First-principles data

[ωB97M-V/SMD//B3LYP-D4] the first transition state in the aqueous cleavage of the Sc-O bond of Sc(OH)2(H2O)-OSi(OH)3 (a cluster model of a silicate of Sc) by H3PO4, 3 further explicit waters, etchant at 1 mol/L, a path on which the metal first binds the new group; at this point: Sc-O forms: Sc-O Wiberg bond order (bond to the leaving group) = 0.79, intrinsic atomic orbital charge on the central Sc = 1.42 e, intrinsic atomic orbital charge on the leaving O = -0.96 e, Sc-O Wiberg bond order (forming bond) = 0.12